At the r²SCAN level, substitutional In in diamond-cubic Ge [Fd-3m, #227] (defect charge of -1) shows a displacement of In from the lattice site of 0.00 Å. According to r²SCAN, an In substitutional on Be in wurtzite BeO [P63mc, #186] (defect charge of +1) has a displacement of In from the lattice site of 0.03 Å.